{"formula": "α-cristobalite SiO2(101) surface with 4.9 single silanol groups per nm²", "case": "band of the O-H stretch of weakly hydrogen-bonded OH bonded to Si (the higher in wavenumber of 2 such; 2 modes per cell) at the reacting site before the step Sn-O-H* + HfCl4 → Sn-O-HfCl3* + HCl (earlier: SnCl4 binds at O-H and loses Cl as HCl, then H2O replaces the grafted group's Cl with OH, releasing HCl (three times)), cell area 1.6 nm²", "xc": "PBEsol", "average length of the bonds undergoing the stretching vibration [angstrom]": 0.978}
{"formula": "the aqueous conversion of [Pt(C3H2O4)(OH)2(H2O)2] (octahedral, singlet, ligand bound by 2 carboxyl O) to [Pt(C3H3O4)(OH)3(H2O)2] (octahedral, singlet, ligand bound by 1 carboxyl O, protonated at carboxyl O)", "case": "balanced by liquid water; ligand, in any protonation state: malonate", "xc": "r²SCAN-D4/SMD//B3LYP-D4 with no outer waters", "remark": "not checked against measurements", "change in standard Gibbs free energy at 25 °C [kJ mol⁻¹]": 16.9}